LAK on r2SCAN geometries run on amorphous In-Ga-Zn oxide (In:Ga:Zn = 2:1:2), Zn atom (bonded to 4 O at 1.91 to 2.02 Å) (the highest in coupling of 3 such), defect-free, quenched sample 6 (remark: such values missed their lab check; a learned potential made the glass) finished: quadrupole coupling C_Q of ⁶⁷Zn = 18.0 MHz
r2SCAN ΔSCF on r2SCAN+rVV10 geometries run on clean MgO(100) surface, Cl atom (in Cl3Si; bonded to Si, and to Mg of the surface; Cl-Si 2.19 Å, Cl-surface Mg 2.67 Å; one of 2 alike) of the adsorbed product of the step Si2Cl6 → SiCl3* + SiCl3* (SiCl3 = trichlorosilyl), coverage 0.71 per nm² (remark: not checked against measurements; the product may have lower forms) finished: core-level Cl 2p3/2 binding-energy shift (relative to Cl bonded to Si in gaseous Si2Cl6) = -3.20 eV, initial-state part of the Cl 2p3/2 shift (relative to Cl bonded to Si in gaseous Si2Cl6) = -2.04 eV, final-state (screening) part of the Cl 2p3/2 shift (relative to Cl bonded to Si in gaseous Si2Cl6) = -1.16 eV
HSE06-D3(BJ)//r2SCAN+rVV10 run on Si(100)-(2×1), with one H on each dimer atom, etch step (*Si)2(*SiH)Si• + Br2(g) → (*Si)2(*SiH)SiBr + Br(g) (the dangling bond taking Br from Br2), 1.18 nm² cell (remark: not checked against measurements; its electronic state is in doubt; without the halogen atom's spin-orbit coupling) finished: reaction energy (from the separated reactants to the adsorbed products, before desorption) = -2.01 eV
rev-vdW-DF2 run on SiBrCH3(ads) → SiCH3(ads) + Br(ads) on C54-TiSi2(131) (Si/Ti termination, a < b < c) finished: Si-Br distance in the transition state (breaking bond) = 2.61 Å, magnitude of the transition state's imaginary frequency (rigid slab) = 40 cm-1, net Bader charge on the adsorbate in the transition state = -0.41 e, zero-point correction to the forward barrier = 0.00 eV
r2SCAN run on InAl3As4 (P-43m), Sr on In's site, an ordered alloy finished: distance from the Sr atom to its nearest neighbour, As (charge 0) = 2.87 Å, displacement of the Sr atom from the lattice site (charge 0) = 0.39 Å, distance from the Sr atom to its nearest neighbour, As (charge -1) = 2.86 Å, displacement of the Sr atom from the lattice site (charge -1) = 0.05 Å
r2SCAN+rVV10 run on (01-12) InF3 surface, ligand transfer F* + GaCl3 → Cl* + GaFCl2, which hands Cl to a top In atom (originally bonded to 6 F), 1.17 nm² cell finished: length of the new Cl-In bond in the product = 2.55 Å
rev-vdW-DF2 run on bare Ag(111) substrate, ordered monolayer of the alkyne C8H6 (R-C≡CH → RCC* + ½ H2, R = phenyl), 3.97 molecules per nm², 2 per cell (remark: this kind of calculation missed its lab check; such tilts were far too large) finished: mean tilt of the tails from the surface normal = 39.5 degrees
harmonic transition-state theory on RPBE//rev-vdW-DF2 run on HCOOH* → CHOH* + O* on Ru(0001) precovered with 5.9 O/nm², 1.02 nm² cell (remark: the barrier may be too high, as the path starts above the reactants' lowest state; any barrier to entering the layer is left out) finished: log10 of the reaction probability per collision from the gas (300 °C, if the layer doesn't block it) = -15.8
ωB97X-D3(BJ) run on gaseous MgCp(NEt2)⁺, doublet, cation of: (cyclopentadienyl)(diethylamido)magnesium finished: Mg-C distance (center to ligand) = 2.252 Å, Mg-N distance = 2.052 Å, Cp-Mg-N angle = 179 degrees
r2SCAN+rVV10 run on FE Hf0.5Zr0.5O2(001) (Pca2_1) between Si-terminated CoSi2(001) plates with no voltage across them, 8 cation planes thick, ordered alloy, fluorite-type CoSi2 strained to fit the film, abrupt single-domain model, polarization counted from cubic fluorite, with 1/2 F added for each outermost cation at its top interface, polarized toward the top interface, at the interface that the polarization points away from (remark: not checked against measurements; the electrode is strained by up to 5.1%) finished: distance from the film's outermost cations to the electrode's first plane = 2.85 Å, buckling of the electrode's first plane = 0.10 Å, Bader charge of the nearer half of the electrode = 4.01 e/nm², mean Bader charge of the film's outermost O = -1.50 e, greatest height of the film's O beyond its outermost cations = 1.22 Å
ωB97M-V//r2SCAN+rVV10 run on hydroxylated monoclinic HfO2(-111), with 2.3 terminal OH and 2.3 bridging OH per nm², reaction O-H* + Ru(EtCp)2 → O-Ru(EtCp)* + EtCpH (first ligand exchange), 1.31 nm² cell (remark: r2SCAN+rVV10 missed its lab check on barriers; the path ends above the lowest product, and the step's own rise may be far lower; the reference surface relaxed to a lower form) finished: overall barrier (largest rise from any state to a later one, desorption included) = 3.21 eV
ωB97M-V/SMD//B3LYP-D4 run on aqueous-phase scission of the germanium–silicon bond in GeH2(SiH3)-SiH3 (a molecular model for SiGe) by the F⁻ ion, 6 further explicit waters, etchant at 1 mol/L, direct path with no adduct (remark: this method missed its lab check) finished: Gibbs energy of the reactant complex relative to the separated reactants (25 °C) = 18.6 kJ/mol, Gibbs energy of the first intermediate relative to the separated reactants (with the bond broken and a new group on the center, 25 °C) = 158.6 kJ/mol, Gibbs energy of the second intermediate relative to the separated reactants (with the bond broken and a new group on the center, 25 °C) = 153.1 kJ/mol, Gibbs energy of the third transition state relative to the separated reactants (H transfer, 25 °C) = 158.8 kJ/mol, Gibbs energy of the product complex relative to the separated reactants (25 °C) = 40.5 kJ/mol
r2SCAN run on a-InGaZnO4 cooled at a rate of 270 × 10¹² K/s, metal atom (of those within 4 Å) whose 1s level changes most at an O vacancy (charge +2) (remark: such values missed their lab check; a learned potential made the glass; some sites include a lasting rearrangement of the glass) finished: size of the quadrupole coupling C_Q of ⁶⁷Zn (mean over 12 sites where that is Zn) = 38.8 MHz, size of the quadrupole coupling C_Q of ⁶⁷Zn (lowest of 12 sites where that is Zn) = 15.0 MHz, size of the quadrupole coupling C_Q of ⁶⁷Zn (highest of 12 sites where that is Zn) = 59.6 MHz, scatter (1σ) of the size of the quadrupole coupling C_Q of ⁶⁷Zn (over 12 sites where that is Zn) = 14.2 MHz, size of the quadrupole coupling C_Q of ⁶⁷Zn (mean over the 7 sites where it's bonded to 4 O) = 29.6 MHz
PBEsol on r2SCAN geometries run on AlSb (aluminium antimonide) (F-43m, no. 216), Sb primary knock-on atom (PKA), bonded to 4 Al, 144-atom cell at 0 K, kicked about 3° off [-1-1-1], 3° from pointing at a bonded neighbour, on a line that passes 0.1 Å from the Al atom 2.7 Å ahead, one trajectory after a recoil of 10.9 eV (remark: not checked against measurements) finished: energy stored in the relaxed damage = 3.81 eV
HSE06 run on GaP (gallium(III) phosphide), silicon–hydrogen defect pair (Si_Ga–H_i), charge +1, spin 1/2, about C3v symmetry, nucleus: P with 1 H at 1.62 Å and 3 Ga at 2.34 Å, with the most spin (remark: this charge is never the stable one; the isotropic part lacks core polarization) finished: principal ³¹P hyperfine value (smallest in size) = 156 MHz, principal ³¹P hyperfine value (middle in size) = 156 MHz, principal ³¹P hyperfine value (largest in size) = 637 MHz
rev-vdW-DF2 run on adsorbate-free Ir(111), band of the antisymmetric N-C stretch of CH3 bonded to N (mixed with the rock of CH3 bonded to N; the lower in wavenumber of 2 such; one mode per cell) at the reacting site before the step NMe2* + H* → HNMe2 (earlier: HNMe2 dissociates at a bond to H), 1.0 nm² cell finished: mean length of the stretching bonds = 1.475 Å